DFT results

formula	symmetry	theory	formation energy [eV per atom]
KGdSiO4	Pnma	DFT (r2SCAN)	-3.13
trigonal HfN2Zn	P3m1	HSEsol	-1.16
monoclinic Au3Pt5Zn4	P2/m	DFT (r2SCAN)	-0.39
orthorhombic F4HgMg3O2	Cmcm	hybrid DFT (HSE06)	-2.83
monoclinic NiPtW	C2/c	DFT (r2SCAN)	-0.18
triclinic Cu9O10	P-1	r²SCAN+U+rVV10	-0.70
orthorhombic AsS6Sb3	Pmc21	r²SCAN+rVV10	-0.26
tetragonal BiSb3Si4Ta8	I422	DFT (r2SCAN)	0.34